Calculated properties

BEEF-vdW run on TbPtAs [F-43m] finished: C12 = 70.96 GPa, C44 = 22.20 GPa, largest single-site spin moment (m_max) = 5.732 Bohr magnetons, isotropic Poisson ratio (VRH) = 0.379, longitudinal sound speed in the polycrystalline material = 3.374 km/s, transverse wave speed c_T in a polycrystalline solid = 1.492 km/s
DFT (PBEsol) run on NbMn2Ga [Fm-3m], on the lattice of MoMn2Ga finished: C12 = 211.1 GPa, C44 = 146.5 GPa, largest single-site spin moment (m_max) = 1.131 Bohr magnetons, isotropic Poisson ratio (VRH) = 0.311, longitudinal sound speed in the polycrystalline material = 6.737 km/s, transverse wave speed c_T in a polycrystalline solid = 3.530 km/s
DFT (r2SCAN) run on TiTaFePt [F-43m] finished: C12 = 175.3 GPa, C44 = 64.52 GPa, largest single-site spin moment (m_max) = 2.210 Bohr magnetons, isotropic Poisson ratio (VRH) = 0.383, longitudinal sound speed in the polycrystalline material = 4.528 km/s, transverse wave speed c_T in a polycrystalline solid = 1.975 km/s
DFT (PBEsol) run on rock-salt neptunium mononitride (remark: doubtful) finished: C12 = 103.8 GPa